Co59Ga7B29C5 amorphous alloy
functional: DFT-r2SCAN
remark: a learned potential made the glass
vibrational specific heat (harmonic, T = 100 K): 0.217 kJ/(kg K)
vibrational specific heat (harmonic, T = 150 K): 0.319 kJ/(kg K)
vibrational specific heat (harmonic, T = 200 K): 0.387 kJ/(kg K)
vibrational specific heat (harmonic, T = 250 K): 0.434 kJ/(kg K)
vibrational specific heat (harmonic, T = 300 K): 0.467 kJ/(kg K)
vibrational specific heat (harmonic, T = 400 K): 0.508 kJ/(kg K)

a-Si36C43H21 (at.%, density 2.476 g/cm³)
functional: r2SCAN+rVV10
remark: a learned potential made the glass
vibrational specific heat (harmonic, T = 500 K): 1.15 kJ/(kg K)
vibrational specific heat (harmonic, T = 600 K): 1.24 kJ/(kg K)